Task: estimate the PBE result for TiSi (titanium monosilicide) [No. 65].
Answer: N(E) within ~0.2 eV of EF 0.591 states/eV per atom and mean Fermi velocity ⟨vF⟩ 4.487 10⁵ m/s

Task: estimate the HSE06 result for P at the Se position in Sn3S4Se2 [No. 164] (1 of 8 replaced).
Answer: theoretical largest gap near EF 0.670 eV, theoretical ε(lowest unoccupied) − ε(highest occupied) 0.000 eV, total spin magnetic moment of the cell 1 μ_B and largest local magnetic moment (spin contribution) 0.230 μ_B

Task: estimate the MEAM (force field) result for the (111) surface plane of Pt (platinum) (20.5 Å thick film).
Answer: surface formation energy 1.71 J m-2
Measurements on Pt (Fm-3m) find a mean surface energy of 2.28 J/m² (at the melting point).

Q: What does PBEsol give for the (100) surface of ZrCuSn2 [P4/nmm] (4.1 Å film)?
A: The vacuum work function is 4.28 eV.

Q: What does HSEsol give for a nanosheet of GeSe (germanium selenide)?
A: The theoretical energy band gap is 1.28 eV.

Task: estimate the PBE0@PBE result for a nanosheet of YOI (yttrium oxyiodide) [No. 129] (layer number N = 1).
Answer: theoretical energy band gap 5.31 eV

Task: estimate the PBEsol result for the (111) surface plane of L12 Cu3Pd (8.4 Å thick film).
Answer: surface formation energy 1.66 J m-2

Task: estimate the PBE+D3(BJ) result for a nanosheet of ScAuSSe [No. 156] (2L).
Answer: cleavage energy 0.44 J m-2